{"formula": "reaction MoO2I2(g) + 2/9 (CH3)3CNH2(g) → Mo(s) + 8/9 CO2(g) + 1/9 N2(g) + 2/9 H2O(g) + 2 HI(g)", "xc": "ωB97M-V with measured sublimation enthalpies", "remark": "this method missed its lab check", "heat of reaction at 298 K (ΔH) [eV]": -0.04}
{"formula": "reaction Ru(Me-amd)2(CO)2(g) + 2/5 (CH3)3CNH2(g) → Ru(s) + 16/5 CH3NHCHCH2(g) + 2 CO(g) + 3/5 N2(g)", "case": "Me-amd: N,N'-dimethylacetamidinate", "xc": "CCSD(T) with measured sublimation enthalpies", "heat of reaction at 298 K (ΔH) [eV]": 2.84}
{"formula": "reaction Rh(C2H4)2Cp(g) + 5/2 CH3CH(CH3)OH(g) → Rh(s) + 5/2 CH3C(CH3)O(g) + 9/2 C2H4(g)", "xc": "CCSD(T) with measured sublimation enthalpies", "heat of reaction at 298 K (ΔH) [eV]": 1.67}
{"formula": "reaction Ir(acac)(CO)2(g) + 27/2 H2O2(g) → Ir(s) + 7 CO2(g) + 17 H2O(g)", "case": "acac: acetylacetonate", "xc": "CCSD(T) with measured sublimation enthalpies", "heat of reaction at 298 K (ΔH) [eV]": -45.19}